Computed values

Q: What does transition-state theory on r2SCAN+rVV10 give for tricarbonyl(trimethylenemethane)ruthenium adsorbed on a full inhibitor layer of CF3COOH (bound by CF3COOH + OH* → C2O2F3* + H2O; 3.4 per nm²), less one molecule per cell, on amorphous SiO$_2$ surface bearing 4.1 OH groups per nm² (1.45 nm² cell, gas at 10 Pa) (remark: not checked against measurements; one patch of a glass that a learned potential made; the slab has a lower form; with estimated vibrations)?
A: The log10 θ$_{eq}$ of the intact molecule at 250 °C, neglecting reactions is -8.2.

Task: estimate the DFT (r2SCAN) result for an O atom (neighbours Ga at 1.86 Å (which has 4 O), Ga at 1.86 Å (3 O), In at 2.18 Å (6 O); 5.42 Å from the defect) at an O vacancy holding one H (charge 0; as H on metal; the missing O was bonded to 2 In and 2 Zn; nearest metals Zn at 1.9 Å, In at 2.1 Å, In at 2.3 Å, Zn at 2.4 Å and Ga at 2.7 Å) in amorphous In-Ga-Zn oxide (In:Ga:Zn = 2:1:2) (remark: a learned potential made the glass; it may ionize in a larger cell; this form is never the stable one in HSE06).
Answer: l = 0 component of the spin population in the atom's PAW augmentation sphere 0.007 electrons and p-electron spin moment of the atom within its PAW sphere 0.056 electrons

Q: What does ωB97M-V/SMD//B3LYP-D4 with 12 explicit outer waters give for the aqueous equilibrium [NbF5(OH)]⁻ + HF ⇌ [NbF6(H2O)]⁻ (remark: not checked against measurements, and ωB97M-V/SMD's mean absolute error on binding constants is 1.8 log units)?
A: The log K at 25 °C is 0.7 and the Δ$_r$G° at 25 °C is -4.3 kJ/mol.

Q: What does PBEsol at r2SCAN's lattice give for the ($\mathrm{C_{i}}$ + $\mathrm{Au_{Si}}$) complex in diamond cubic Si [#227] (charge -2, Cs symmetry, local vibrational mode: the highest of 2)?
A: The harmonic frequency calculated in the 64-atom host supercell with one k-point is 983 cm^-1.

Task: estimate the rev-vdW-DF2 result for the band of the rock of SiH3 bonded to Si (2 modes per cell) at the reacting site after the step Si2H6(g) → Si2H5* + H* (at the two atoms of one dimer (bare Si and bare Si)) on clean Si0.25Ge0.75(001)-2×1 (2.5 nm² cell) (remark: the product may have lower forms).
Answer: intensity-weighted band center in the harmonic approximation 492 cm^-1

Q: What does DFT (r2SCAN) give for wurtzite AlN with Si on 6.25% of the cation sites and compensating vacancies on 2.08% of the cation sites (stress-free, one quasi-random Al44Si3N48 cell)?
A: The longitudinal acoustic velocity along c (open circuit) is 11.08 km s⁻¹.

Task: estimate the harmonic transition-state theory on r2SCAN+rVV10//rev-vdW-DF2 result for the reaction Sc(Me-amd)Cp2* → Sc(CH3NC(CH3)NCH2)Cp2* + H* on Al/Sc-terminated Al3Sc(111) (Me-amd: N,N'-dimethylacetamidinate) (remark: the same calculation in rev-vdW-DF2 missed its lab check on barriers).
Answer: log10 of the rate constant of the forward reaction in s⁻¹ at 200 °C 0.5, log10 of the rate constant of the forward reaction in s⁻¹ at 300 °C 2.7, log10 of the rate constant of the forward reaction in s⁻¹ at 400 °C 4.2, log10 k$_b$ (s⁻¹ per site, unit coverages) at 300 °C 0.8 and log10 of the probability of reaction per surface impingement from the gas at 300 °C -5.8

Q: What does DFT (r2SCAN) give for a Ga atom (bonded to 4 O; 3.89 Å from the defect) at interstitial H (charge -1; as H on metal; nearest metals Ga at 1.7 Å, Ga at 2.0 Å, Ga at 2.5 Å, Zn at 2.9 Å and Ga at 3.1 Å) in amorphous gallium-zinc oxide (5:1 Ga:Zn) (remark: not checked against measurements; a learned potential made the glass; usually not the lowest form at this charge; without the cell's charged background, about 0.2 eV higher per unit of positive charge; with the core hole its sign may differ)?
A: The Ga 1s BE shift (initial state only) vs. mean Ga BE of the defect-free film is 0.11 eV and the defect-induced initial-state shift in the Ga 1s binding energy of the same atom is -0.19 eV.

Q: What does RPBE//rev-vdW-DF2 give for CHC/TaSi$_2$(10$\bar{1}$2) (Si-terminated) (remark: the same calculation in rev-vdW-DF2 missed its lab check)?
A: The formation energy (reference species: CH$_4$(g), H$_2$(g)) is 2.82 eV.

Task: estimate the r2SCAN + T-matrix and Boltzmann transport result for the point defect $\mathrm{Ta_{Si}}$ in 3C-SiC [#216] (charge +1, no free-carrier scattering) (remark: this method missed its lab check on dopants that give free carriers; the defect's scattering is probably a little low).
Answer: defect density required to reduce the lattice thermal conductivity by 10% at room temperature 1.2e+18 per cm³ and defect density required to reduce the lattice thermal conductivity by 50% at room temperature 3.6e+19 per cm³

Task: estimate the DFT (PBEsol) result for polar o-phase ZrO$_2$ (Pca2_1) doped with Ca on 3.12% of cation sites, with 1.56% of the O sites vacant for charge compensation and a further 1.56% vacant uncompensated (stress-free, one quasi-random Zr31CaO62 cell, single domain, axis 1 the long one and 3 along the polarization as counted from fluorite) (remark: not checked against measurements).
Answer: piezoelectric tensor element e33 -1.52 C/m², piezoelectric tensor element e31 -1.00 C/m², piezoelectric tensor element e32 -1.60 C/m², piezoelectric tensor element e15 -0.14 C/m² and piezoelectric tensor element e24 0.78 C/m²

Q: What does B3LYP-D4/C-PCM with no outer waters give for aqueous [In(H2P2O7)(H2O)5]⁺ (octahedral, singlet, ligand bound by 1 phosphoryl O, protonated at phosphoryl O ×2; ligand, in any protonation state: pyrophosphate)?
A: The largest harmonic wavenumber is 3799 cm^-1.

Task: estimate the transition-state theory on r2SCAN+rVV10 result for the reaction Ru(tmm)(CO)3 → Ru(tmm)(CO)2* + CO (Ru(tmm)(CO)3 = tricarbonyl(trimethylenemethane)ruthenium) at a full inhibitor layer of benzenethiol (bound by PhSH + NH2* → C6H5S* + NH3; 3.4 per nm²), less one molecule per cell, on non-crystalline Si$_3$N$_4$ with 4.3 surface NH$_2$ and 4.3 surface NH per square nanometer (1.16 nm² cell, gas at 10 Pa) (remark: not checked against measurements; an unconfirmed saddle; its edge-sharing tetrahedra may be unusually reactive; one patch of a glass that a learned potential made; the slab has a lower form; with estimated vibrations).
Answer: base-10 logarithm of the per-site net rate in s⁻¹ at 150 °C, assuming no competing reactions -20.8, base-10 logarithm of the per-site net rate in s⁻¹ at 250 °C, assuming no competing reactions -16.9 and base-10 logarithm of the per-site net rate in s⁻¹ at 350 °C, assuming no competing reactions -14.2

Q: What does CCSD(T)//ωB97X-D3(BJ) give for the gas-phase ion-pair formation e⁻ + As(SH)3 → As(SH)2⁺ + SH⁻ + e⁻ (remark: not checked against measurements)?
A: The E$_{th}$ (thermochemical, 0 K) is 7.60 eV.

Task: estimate the DFT (r2SCAN) result for an O atom (bonded to 3 Ga; 3.51 Å from the defect) at interstitial H (charge -1; as a hydroxyl; nearest metals Ga at 2.4 Å, Zn at 2.4 Å, Ga at 2.7 Å, Ga at 2.8 Å and Ga at 2.8 Å) in amorphous gallium-zinc oxide (1:1 Ga:Zn) (remark: not checked against measurements; a learned potential made the glass; metals trap two of the electrons, and in HSE06 such forms are almost never as stable as charge +1; includes a lasting rearrangement of the glass; without the cell's charged background, about 0.2 eV higher per unit of positive charge; with the core hole its sign may differ).
Answer: O 1s BE shift (initial state only) vs. mean O BE of the defect-free film 0.04 eV and defect-induced initial-state shift in the O 1s binding energy of the same atom 0.11 eV

Q: What does DFT (r2SCAN) give for the point defect $\mathrm{Cr_{Cu}}$ in Cu [#225]?
A: The relaxation volume in a 216-site supercell is 4.0 Å^3, the distance from the point-defect atom to the closest copper atom is 2.57 Å, the Bader charge of the Cr defect atom is 0.75 e and the on-site magnetic moment of the Cr point defect, component along the net moment of the supercell is 3.39 μB.